Simulation summary

[HSE06+D3] Pb16O15Te (Cm): computed band gap with spin-orbit coupling = 2.04 eV, density = 9.55 g/cm³, energy above competing phases = 81 meV/atom
[hybrid DFT (HSE06)] Gd24ScGa7O48 (Cm): computed band gap with spin-orbit coupling = 5.28 eV
[r²SCANh] PrSc15In16O48 (R3) (remark: 4f levels left out): computed band gap with spin-orbit coupling = 4.62 eV
[HSEsol] RbK15Bi8Cl40 (P1): computed band gap with spin-orbit coupling = 3.57 eV, density = 3.60 g/cm³, energy above competing phases = 0 meV/atom
[hybrid DFT (HSE06)] Li7AgMg48Sc8O64 (I4/mmm): computed band gap with spin-orbit coupling = 4.64 eV
[r²SCANh] Be8Sn8SbAs12P3 (C2): computed band gap with spin-orbit coupling = 1.22 eV, density = 5.05 g/cm³, energy above competing phases = 15 meV/atom
[hybrid DFT (HSE06)] YIn7Se20 (Cm): computed band gap with spin-orbit coupling = 1.39 eV
[hybrid DFT (HSE06)] Tl8SeS7O24F8 (Cm): computed band gap with spin-orbit coupling = 5.36 eV, density = 4.83 g/cm³, energy above competing phases = 4 meV/atom
[r²SCANh] Ba16NbP7O24N8 (Cm): computed band gap with spin-orbit coupling = 4.69 eV, density = 5.45 g/cm³, energy above competing phases = 16 meV/atom
[hybrid DFT (HSE06)] LuAg4Ir3(SO4)8 (C2/m): computed band gap with spin-orbit coupling = 3.55 eV, density = 4.95 g/cm³, energy above competing phases = 11 meV/atom
[hybrid DFT (HSE06)] Sr11SnV24O72 (Pm): computed band gap with spin-orbit coupling = 2.80 eV
[HSEsol] NaCu11Nb4Te16 (I-42m): computed band gap with spin-orbit coupling = 1.44 eV, density = 6.03 g/cm³, energy above competing phases = 33 meV/atom
[r²SCANh] Ba8MgSn7O16 (Cm): computed band gap with spin-orbit coupling = 1.99 eV, density = 5.75 g/cm³, energy above competing phases = 125 meV/atom
[hybrid DFT (HSE06)] Ba8Sr8Ca8WMo7O48 (F-43m): computed band gap with spin-orbit coupling = 3.48 eV
[r²SCANh] Sr15CaIn16O40 (P1): computed band gap with spin-orbit coupling = 2.21 eV, density = 5.74 g/cm³, energy above competing phases = 52 meV/atom
[r²SCANh] Bi7Ga16TaS32 (I4): computed band gap with spin-orbit coupling = 1.58 eV, density = 4.55 g/cm³, energy above competing phases = 48 meV/atom